Simulation summary

Calculations on 1T-NbTe2 with r2SCAN+SOC yield a DOS near E_F (about ±0.2 eV) of 0.663 states/eV per atom.
Calculations on Pd4Ni (I4/mmm) (+2% [110] uniaxial strain, lateral dimensions fixed) with HSE06 yield a calculated band gap of 0.00 eV.
Calculations on Ba2AgAuO4 (C2/m) with r2SCAN yield a volume of 18.0 Å^3/atom.
With PET-OMat-S (machine-learned potential), we obtain for Pd2Cu3In3 (P-62m) (remark: doubtful: it relaxed to a cell whose proportions differ from the given one's by over 8%) a formation enthalpy of -0.16 eV atom⁻¹.
Calculations on CsRbMgSe2 (I-4m2) with AM05 yield a threshold energy for strong absorption (10 per micrometer) of 2.404 eV, a R at 589 nm of 20.80 %, a real part of the complex refractive index at 589 nm of 2.652, an extinction coefficient k at 589 nm of 0.241, a real part of the complex refractive index at 193 nm of 1.258 and an extinction coefficient k at 193 nm of 1.238.
Calculations on Pb4Se2STe (Cm) (-1% uniaxial strain along [001]) with HSE06 (remark: without LO-TO splitting) yield a highest-frequency Γ mode without LO–TO splitting of 171 cm-1.
With MS-PBEl, we obtain for In4AlPN4 (Imm2) a volume of 16.5 Å^3/atom.
Calculations on NiAs-type TiS ((10-10) in-plane biaxial strain of -2.4%) with MACE-MPA-0 (machine-learned potential) yield an E_strain of 18.54 meV/atom and a direction-averaged in-plane stress σ_ip (positive for tension) of -8.326 GPa.
With PBEsol, we obtain for Hf5Au (Cmmm) a bulk modulus B of 123 GPa.
Calculations on CsHF (C2/m) (+1.5% axial strain in the [100] direction) with PET-OMAD-S (machine-learned potential) yield a volume of 22.8 Å^3/atom.
With vdW-DF3-opt2, we obtain for AuPdSn (Imm2) (remark: doubtful: it includes the strain energy of another functional's geometry) a formation enthalpy of -0.19 eV atom⁻¹.
With LDA, we obtain for Hf2WN3 (I4/mmm) a DOS near E_F (about ±0.2 eV) of 0.416 states/eV per atom.
With r2SCAN, we obtain for VMoSi2Ge2 (Cm) an average distance between Si and its 10 nearest neighbours of 2.646 Å and an average distance between Ge and its 10 nearest neighbours of 2.653 Å.
With r2SCAN, we obtain for CuNiIn3 (P3m1) a phonon resistivity ρ_ph perpendicular to c at T = 300 K of 6.239 μΩ-cm, a phonon-limited resistivity along the c axis at 300 K of 8.938 μΩ-cm, a dimensionless electron–phonon coupling λ_el-ph of 0.185 and an electron mean free path at 300 K of 23.97 nm.
With AM05, we obtain for LaScCu2O4 (P-3m1) a volume of 15.5 Å^3/atom.
With rMS-RPBEl, we obtain for GaAl3N2As2 (P3m1) a formation enthalpy of -0.31 eV atom⁻¹.